crystal; symmetry; method; cell volume per atom [Å^3/atom]
LuRb3Br6; R-3, No. 148; r²SCAN; 40
Au3Pd; P63/mmc; vdW-DF3-opt1; 17